Simulation summary

formula, case, functional, remark, ΔE_ads before reaction (negative if bound) [eV], reaction energy from the separated reactants to the separated products [eV], "energy change from the separated reactants to the products as adsorbed, desorption not included [eV]", E_des(product) [eV]
α-cristobalite SiO2(101) with 4.9 F per nm², "ligand transfer F* + Si(CH3)3(OCH3) → OCH3* + SiF(CH3)3, which hands OCH3 to a top Si atom (originally bonded to 3 O and 1 F), 1.63 nm² cell", r²SCAN+rVV10, not checked against measurements, -0.46, -0.27, -0.61, 0.34